Calculated properties

Calculations on 1T-VTe2 with DFT (LDA) yield a density of electronic states g(E) within roughly 0.4 eV on either side of the Fermi level of 0.849 states/eV per atom, a spin polarization P close to the Fermi level of 8.79 % and a maximum site-projected spin moment of 0.439 μ_B. Calculations on tetragonal strontium silver zinc germanide (Sr2Ag4ZnGe3) [P-4m2] with vdW-DF3-opt1 yield a density of electronic states g(E) within roughly 0.4 eV on either side of the Fermi level of 0.449 states/eV per atom. With optB88-vdW, we obtain for PtAuNiGa [P4/mmm] (2 + 2 superlattice) (remark: doubtful) a density of electronic states g(E) within roughly 0.4 eV on either side of the Fermi level of 0.717 states/eV per atom. Calculations on SnPbTe2 [P-6m2] (4 + 4 superlattice) with r²SCAN+rVV10 yield a density of electronic states g(E) within roughly 0.4 eV on either side of the Fermi level of 0.140 states/eV per atom. Calculations on monoclinic gold manganese rhodium sulfide (Au2MnRhS4) [P2/c] ((2+2) SL) with DFT-PBEsol yield a density of electronic states g(E) within roughly 0.4 eV on either side of the Fermi level of 0.461 states/eV per atom, a spin polarization P close to the Fermi level of -61.89 % and a maximum site-projected spin moment of 1.960 μ_B. Calculations on hexagonal Ti4GeB2P [P-6m2] with DFT-PBEsol yield a density of electronic states g(E) within roughly 0.4 eV on either side of the Fermi level of 0.469 states/eV per atom. With DFT-PBEsol, we obtain for CdHgS2 [P4/nmm] (2 + 2 superlattice) a density of electronic states g(E) within roughly 0.4 eV on either side of the Fermi level of 0.343 states/eV per atom. With DFT (r2SCAN), we obtain for tetragonal scandium iridium germanide (ScIr2Ge) [I4/mmm] a density of electronic states g(E) within roughly 0.4 eV on either side of the Fermi level of 0.230 states/eV per atom. With TM, we obtain for hexagonal Fe-Ru compound Fe3Ru [P63/mmc] a density of electronic states g(E) within roughly 0.4 eV on either side of the Fermi level of 1.161 states/eV per atom. Calculations on orthorhombic strontium cadmium silicide (Sr2CdSi) [Amm2] with DFT-PBEsol yield a density of electronic states g(E) within roughly 0.4 eV on either side of the Fermi level of 0.722 states/eV per atom. Calculations on rhombohedral ZnSbP [R3m] with AM05 yield a density of electronic states g(E) within roughly 0.4 eV on either side of the Fermi level of 0.304 states/eV per atom. Calculations on Cr3Si-type V3Au with DFT (r2SCAN) yield a density of electronic states g(E) within roughly 0.4 eV on either side of the Fermi level of 1.297 states/eV per atom.